Calculated properties

[GGA-PBEsol] rutile zinc difluoride: ρ = 4.928 g/cm3, average nearest-neighbor distance = 2.028 angstrom, cell length a = 4.719 angstrom, unit cell dimension c = 3.129 angstrom, average of the 6 shortest interatomic distances from the Zn site = 2.036 angstrom [experimental value: density = 4.84 g/cm³ (tetragonal), a = 4.703, c = 3.133 Å (tetragonal)]